Simulation summary

| crystal | space group | case | method | calculated largest gap near EF [eV] | calculated energy gap between occupied and unoccupied states [eV] | measured |
|---|---|---|---|---|---|---|
| Mg3Cd2HgS6 | P3m1 | Hg-site Li, substituted fraction x = 1/4 | HSE06 hybrid DFT | 2.409 | 0.000 | - |
| CdTiO3 | Pmc21 | - | PBEsol0 | 4.676 | 4.676 | CdTiO3 (phase not stated): band gap = 2.8 eV |